Computed values

[PBEsol+D3(BJ)] As2O2Se (No. 139): calculated E_gap = 0.0 eV